DFT results

Calculations on chlorine on the sulfur site (site 1 of 2) in C1 P3 S4 Y8 (space group R-3m) (site fraction 1/8) with DFT (LDA) yield a near-Fermi-level density of states (DOS, window half-width ≈ 0.4 eV) of 0.305 states/eV per atom.